Computed values

Within PET-OMat-S (machine-learned potential), the monoclinic Zr$_2$NiCu (010) surface (P2$_1$/m, #11) (film 6.2 angstroms in thickness) is found to have a surface energy γ of 1.75 J m⁻².